## In5AlN3As3 in Cm
LDA results
density of states within about 0.4 eV of the Fermi level: 0.069 states/eV per atom

## WCrO4 in Cmmm, Bi substituting for W, 1 in 4
WC results
remark: not the ground state; doubtful: it includes the strain energy of another functional's geometry
substitution energy: 3.95 eV